DFT results

At the transition-state theory on RPBE//r2SCAN+rVV10 level, the etch step (*O)2SiF2 + CF2(g) → (*O)SiF2-CF2-*O (CF2 inserting into the Si-O back bond) on a-SiO$_{2}$ surface at a coverage of 4.1 F nm⁻² (before its 1.61 Å bond breaks, one Si at the site has bonded neighbors F at 1.56, 1.58 Å and O at 1.60, 1.61 Å, simulation cell area 1.45 nm²) (remark: r2SCAN+rVV10 missed its lab check on barriers; one patch of a glass that a learned potential made; one site of one small amorphous model; the surface is metastable, as it has a lower form) shows a log base 10 of the number of barrier crossings per second per open site from the gas at 25 °C and 1 Torr of -14.5, a log base 10 of the number of barrier crossings per second per open site from the gas at 250 °C and 1 Torr of -7.9 and a log base 10 of the number of barrier crossings per second per open site from the gas at 600 °C and 1 Torr of -4.3.
At the transition-state theory on ωB97M-V//r2SCAN+rVV10 level, the etch step H2O2(g) → H2O (near the surface, with no covalent bond to it) + O (on the site's own Si and its neighbour Si), with the surface's Si-Si (the named bond) parted (the first reaction of H2O2 near the Si-Si dimer bond of (*Si)2(*SiH)Si(OH)) on Si(100)(2×1)-H, one H atop each dimer atom (surface unit cell of 1.18 nm²) (remark: r2SCAN+rVV10 missed its lab check on barriers; another bond may react more easily) shows a log10 of the rate in s⁻¹ at which a free site reacts over the barrier with the gas at 1 Torr, 25 °C of -12.1, a log10 of the rate in s⁻¹ at which a free site reacts over the barrier with the gas at 1 Torr, 250 °C of -6.2, a log10 of the rate in s⁻¹ at which a free site reacts over the barrier with the gas at 1 Torr, 600 °C of -2.9, a log10 of the rate constant (s⁻¹) from the adsorbed state at 25 °C of -7.8, a log10 of the rate constant (s⁻¹) from the adsorbed state at 250 °C of 0.6 and a log10 of the rate constant (s⁻¹) from the adsorbed state at 600 °C of 5.1.